First-principles data

With AFQMC on cohesion (with the RPA's size correction), we obtain for cubic disodium tungstate an E_coh (AFQMC) of 5.429 eV/atom and a correlation share of E_coh of 44 %.